Simulation summary

detailed balance with unit sticking on r2SCAN+rVV10//rev-vdW-DF2 predicts that Mo(111) with adsorbed MoF6 (remark: the same calculation in rev-vdW-DF2 missed its lab check on binding energies) has a log10 of the desorption rate constant in s⁻¹ (200 °C) of -28.7, a log10 of the desorption rate constant in s⁻¹ (300 °C) of -21.3 and a log10 of the desorption rate constant in s⁻¹ (400 °C) of -16.1. detailed balance with unit sticking on RPBE//rev-vdW-DF2 predicts that CpH adsorbed on Ru(10-11) (remark: the same calculation in rev-vdW-DF2 missed its lab check on binding energies; some starts fell apart, so it may be short-lived) has a log10 of the desorption rate constant in s⁻¹ (200 °C) of 6.6, a log10 of the desorption rate constant in s⁻¹ (300 °C) of 8.7 and a log10 of the desorption rate constant in s⁻¹ (400 °C) of 10.1. detailed balance with unit sticking on RPBE//rev-vdW-DF2 predicts that CH2NH on the Co/Si-terminated (100) surface of CoSi (remark: the same calculation in rev-vdW-DF2 missed its lab check on binding energies) has a log10 of the desorption rate constant in s⁻¹ (200 °C) of 5.7, a log10 of the desorption rate constant in s⁻¹ (300 °C) of 7.8 and a log10 of the desorption rate constant in s⁻¹ (400 °C) of 9.3. detailed balance with unit sticking on rev-vdW-DF2 gives HCl on Si-terminated RhSi(011) in the MnP structure, indexed with b < a < c (remark: this method missed its lab check on binding energies) a log10 of the desorption rate constant in s⁻¹ (200 °C) of 10.8, a log10 of the desorption rate constant in s⁻¹ (300 °C) of 11.3 and a log10 of the desorption rate constant in s⁻¹ (400 °C) of 11.7. detailed balance with unit sticking on r2SCAN+rVV10//rev-vdW-DF2 predicts that Al(acac)Cl2 adsorbed on Al-terminated θ-CuAl2(001) (acac: acetylacetonate) (remark: the same calculation in rev-vdW-DF2 missed its lab check on binding energies; an adsorbate has partly split) has a log10 of the desorption rate constant in s⁻¹ (200 °C) of -2.2, a log10 of the desorption rate constant in s⁻¹ (300 °C) of 1.6 and a log10 of the desorption rate constant in s⁻¹ (400 °C) of 4.2. detailed balance with unit sticking on optB88-vdW//rev-vdW-DF2 gives ScCl3 on the Al/Sc-terminated (111) surface of Al3Sc (remark: the same calculation in rev-vdW-DF2 missed its lab check on binding energies) a log10 of the desorption rate constant in s⁻¹ (200 °C) of -14.2, a log10 of the desorption rate constant in s⁻¹ (300 °C) of -8.7 and a log10 of the desorption rate constant in s⁻¹ (400 °C) of -4.9. detailed balance with unit sticking on optB88-vdW//rev-vdW-DF2 predicts that atomic Br adsorbed on Mo/Si-terminated tetragonal MoSi2(110) (remark: the same calculation in rev-vdW-DF2 missed its lab check on binding energies) has a log10 of the desorption rate constant in s⁻¹ (200 °C) of -21.0, a log10 of the desorption rate constant in s⁻¹ (300 °C) of -14.9 and a log10 of the desorption rate constant in s⁻¹ (400 °C) of -10.7. detailed balance with unit sticking on RPBE//rev-vdW-DF2 gives Ir(211) with adsorbed NO (remark: the same calculation in rev-vdW-DF2 missed its lab check on binding energies) a log10 of the desorption rate constant in s⁻¹ (200 °C) of -10.0, a log10 of the desorption rate constant in s⁻¹ (300 °C) of -5.5 and a log10 of the desorption rate constant in s⁻¹ (400 °C) of -2.3. detailed balance with unit sticking on r2SCAN+rVV10//rev-vdW-DF2 gives adsorbed HCN on Si-terminated NiSi2(111) (remark: the same calculation in rev-vdW-DF2 missed its lab check on binding energies) a log10 of the desorption rate constant in s⁻¹ (200 °C) of 8.0, a log10 of the desorption rate constant in s⁻¹ (300 °C) of 9.5 and a log10 of the desorption rate constant in s⁻¹ (400 °C) of 10.6. detailed balance with unit sticking on r2SCAN+rVV10//rev-vdW-DF2 predicts that W(110) with adsorbed CH3Cl (remark: the same calculation in rev-vdW-DF2 missed its lab check on binding energies) has a log10 of the desorption rate constant in s⁻¹ (200 °C) of 7.5, a log10 of the desorption rate constant in s⁻¹ (300 °C) of 8.7 and a log10 of the desorption rate constant in s⁻¹ (400 °C) of 9.6. detailed balance with unit sticking on r2SCAN+rVV10//rev-vdW-DF2 gives cyclo[CH2CH2CH2CH2CHCH]/Mo5Si3(110) adsorption system (Si-terminated surface) (remark: the same calculation in rev-vdW-DF2 missed its lab check on binding energies) a log10 of the desorption rate constant in s⁻¹ (200 °C) of 1.5, a log10 of the desorption rate constant in s⁻¹ (300 °C) of 4.3 and a log10 of the desorption rate constant in s⁻¹ (400 °C) of 6.3. detailed balance with unit sticking on r2SCAN+rVV10//rev-vdW-DF2 predicts that cyclo[C(CH2CH3)(SiCl3)CHCHCHCH] adsorbed on Ni/Si-terminated NiSi(010) (axes b < a < c) (remark: the same calculation in rev-vdW-DF2 missed its lab check on binding energies) has a log10 of the desorption rate constant in s⁻¹ (200 °C) of -6.1, a log10 of the desorption rate constant in s⁻¹ (300 °C) of -1.6 and a log10 of the desorption rate constant in s⁻¹ (400 °C) of 1.6. detailed balance with unit sticking on r2SCAN+rVV10//rev-vdW-DF2 gives PtF2 on the Si-terminated PtSi(011) surface (axes b < a < c) (remark: the same calculation in rev-vdW-DF2 missed its lab check on binding energies; some starts fell apart, so it may be short-lived) a log10 of the desorption rate constant in s⁻¹ (200 °C) of -22.2, a log10 of the desorption rate constant in s⁻¹ (300 °C) of -15.6 and a log10 of the desorption rate constant in s⁻¹ (400 °C) of -11.0. detailed balance with unit sticking on r2SCAN+rVV10//rev-vdW-DF2 gives adsorbed CH3CCH on Si-terminated Mo3Si(110) (remark: the same calculation in rev-vdW-DF2 missed its lab check on binding energies) a log10 of the desorption rate constant in s⁻¹ (200 °C) of -6.4, a log10 of the desorption rate constant in s⁻¹ (300 °C) of -2.2 and a log10 of the desorption rate constant in s⁻¹ (400 °C) of 0.7. detailed balance with unit sticking on optB88-vdW//rev-vdW-DF2 predicts that CH2CCHCCH on the Al/Ir-terminated (110) surface of IrAl (remark: the same calculation in rev-vdW-DF2 missed its lab check on binding energies) has a log10 of the desorption rate constant in s⁻¹ (200 °C) of -14.9, a log10 of the desorption rate constant in s⁻¹ (300 °C) of -8.8 and a log10 of the desorption rate constant in s⁻¹ (400 °C) of -4.5. detailed balance with unit sticking on optB88-vdW//rev-vdW-DF2 predicts that Hhfac adsorbed on Rh(111) (Hhfac: hexafluoroacetylacetone (enol)) (remark: the same calculation in rev-vdW-DF2 missed its lab check on binding energies) has a log10 of the desorption rate constant in s⁻¹ (200 °C) of -1.3, a log10 of the desorption rate constant in s⁻¹ (300 °C) of 2.3 and a log10 of the desorption rate constant in s⁻¹ (400 °C) of 4.7. detailed balance with unit sticking on r2SCAN+rVV10//rev-vdW-DF2 predicts that surface-bound WOCl3 on silicon-terminated tetragonal WSi2(112) (remark: the same calculation in rev-vdW-DF2 missed its lab check on binding energies; the surface itself rearranges; some starts fell apart, so it may be short-lived) has a log10 of the desorption rate constant in s⁻¹ (200 °C) of -14.7, a log10 of the desorption rate constant in s⁻¹ (300 °C) of -8.8 and a log10 of the desorption rate constant in s⁻¹ (400 °C) of -4.6. detailed balance with unit sticking on optB88-vdW//rev-vdW-DF2 predicts that atomic Cl adsorbed on Si-terminated CoSi2(111) (remark: the same calculation in rev-vdW-DF2 missed its lab check on binding energies) has a log10 of the desorption rate constant in s⁻¹ (200 °C) of -18.8, a log10 of the desorption rate constant in s⁻¹ (300 °C) of -13.1 and a log10 of the desorption rate constant in s⁻¹ (400 °C) of -9.0. detailed balance with unit sticking on optB88-vdW//rev-vdW-DF2 predicts that O2 adsorbed on Si-terminated NbSi2(10-12) (remark: the same calculation in rev-vdW-DF2 missed its lab check on binding energies; some starts fell apart, so it may be short-lived) has a log10 of the desorption rate constant in s⁻¹ (200 °C) of -12.1, a log10 of the desorption rate constant in s⁻¹ (300 °C) of -7.2 and a log10 of the desorption rate constant in s⁻¹ (400 °C) of -3.8. detailed balance with unit sticking on r2SCAN+rVV10//rev-vdW-DF2 gives SiH2Cl2 adsorbed on Sc/Si-terminated ScSi(010) (axes c < a < b) (remark: the same calculation in rev-vdW-DF2 missed its lab check on binding energies; some starts fell apart, so it may be short-lived) a log10 of the desorption rate constant in s⁻¹ (200 °C) of -8.9, a log10 of the desorption rate constant in s⁻¹ (300 °C) of -4.7 and a log10 of the desorption rate constant in s⁻¹ (400 °C) of -1.7. detailed balance with unit sticking on rev-vdW-DF2 predicts that cyclo[C(CH2CH3)(SiCl3)CHCHCHCH] adsorbed on Ni-terminated δ-Ni2Si(100) (axes b < a < c) (remark: this method missed its lab check on binding energies) has a log10 of the desorption rate constant in s⁻¹ (200 °C) of -1.7, a log10 of the desorption rate constant in s⁻¹ (300 °C) of 2.0 and a log10 of the desorption rate constant in s⁻¹ (400 °C) of 4.5. detailed balance with unit sticking on optB88-vdW//rev-vdW-DF2 predicts that SiCl3N(CH3)2 adsorbed on the (131) surface of C54-phase TiSi2 with mixed Si/Ti termination (lattice parameters a < b < c) (remark: the same calculation in rev-vdW-DF2 missed its lab check on binding energies) has a log10 of the desorption rate constant in s⁻¹ (200 °C) of 5.3, a log10 of the desorption rate constant in s⁻¹ (300 °C) of 7.5 and a log10 of the desorption rate constant in s⁻¹ (400 °C) of 9.1. detailed balance with unit sticking on RPBE//rev-vdW-DF2 predicts that Al(CH2CHCH2)Cl2 on the Al/Rh-terminated (110) surface of RhAl (remark: the same calculation in rev-vdW-DF2 missed its lab check on binding energies) has a log10 of the desorption rate constant in s⁻¹ (200 °C) of 8.1, a log10 of the desorption rate constant in s⁻¹ (300 °C) of 10.0 and a log10 of the desorption rate constant in s⁻¹ (400 °C) of 11.3. detailed balance with unit sticking on r2SCAN+rVV10//rev-vdW-DF2 predicts that CpH adsorbed on N-terminated ε-TaN(10-11) (remark: the same calculation in rev-vdW-DF2 missed its lab check on binding energies) has a log10 of the desorption rate constant in s⁻¹ (200 °C) of -13.9, a log10 of the desorption rate constant in s⁻¹ (300 °C) of -8.2 and a log10 of the desorption rate constant in s⁻¹ (400 °C) of -4.3. detailed balance with unit sticking on optB88-vdW//rev-vdW-DF2 predicts that Cu(111) with adsorbed BH3 (remark: the same calculation in rev-vdW-DF2 missed its lab check on binding energies) has a log10 of the desorption rate constant in s⁻¹ (200 °C) of 3.0, a log10 of the desorption rate constant in s⁻¹ (300 °C) of 5.3 and a log10 of the desorption rate constant in s⁻¹ (400 °C) of 6.8. detailed balance with unit sticking on r2SCAN+rVV10//rev-vdW-DF2 predicts that Ni(CH2CHCH2)Cp adsorbed on Al/Ni-terminated NiAl(110) (remark: the same calculation in rev-vdW-DF2 missed its lab check on binding energies) has a log10 of the desorption rate constant in s⁻¹ (200 °C) of 10.1, a log10 of the desorption rate constant in s⁻¹ (300 °C) of 11.2 and a log10 of the desorption rate constant in s⁻¹ (400 °C) of 11.9. detailed balance with unit sticking on rev-vdW-DF2 predicts that H2 adsorbed on Ru/Si-terminated CsCl-type RuSi(110) (remark: this method missed its lab check on binding energies) has a log10 of the desorption rate constant in s⁻¹ (200 °C) of 11.6, a log10 of the desorption rate constant in s⁻¹ (300 °C) of 12.1 and a log10 of the desorption rate constant in s⁻¹ (400 °C) of 12.4. detailed balance with unit sticking on RPBE//rev-vdW-DF2 gives adsorbed AlCl on Al-terminated Al3Ta(110) (remark: the same calculation in rev-vdW-DF2 missed its lab check on binding energies; some starts fell apart, so it may be short-lived) a log10 of the desorption rate constant in s⁻¹ (200 °C) of 4.2, a log10 of the desorption rate constant in s⁻¹ (300 °C) of 6.2 and a log10 of the desorption rate constant in s⁻¹ (400 °C) of 7.6. detailed balance with unit sticking on r2SCAN+rVV10//rev-vdW-DF2 gives adsorbed O2 on Al-terminated RuAl(100) (remark: the same calculation in rev-vdW-DF2 missed its lab check on binding energies) a log10 of the desorption rate constant in s⁻¹ (200 °C) of -17.4, a log10 of the desorption rate constant in s⁻¹ (300 °C) of -11.6 and a log10 of the desorption rate constant in s⁻¹ (400 °C) of -7.6. detailed balance with unit sticking on optB88-vdW//rev-vdW-DF2 gives Pt(111) with adsorbed C2H4 (remark: the same calculation in rev-vdW-DF2 missed its lab check on binding energies) a log10 of the desorption rate constant in s⁻¹ (200 °C) of 2.1, a log10 of the desorption rate constant in s⁻¹ (300 °C) of 4.6 and a log10 of the desorption rate constant in s⁻¹ (400 °C) of 6.4.